Simulation summary

GGA-PBEsol gives Cd substituting for Ag in Pt2ZnAg [P4/mmm] (1 in 8) an a of 3.966 Å, a cell parameter along the c axis of 3.809 Å, an average nearest-neighbor distance at the 12-coordinate dopant site of 2.785 Å and a relative change in volume per atom of 0.325 %. LDA gives a Ge substitutional on As (Ge_As) (next to 6 Hf and 3 Ru) in ordered HfRuAs0.5P0.5 [No. 174] (1-in-6 replacement) an a of 6.387 Å, a cell parameter along the c axis of 7.644 Å, an average nearest-neighbor distance at the 9-coordinate dopant site of 2.650 Å and a relative change in volume per atom of 0.090 %.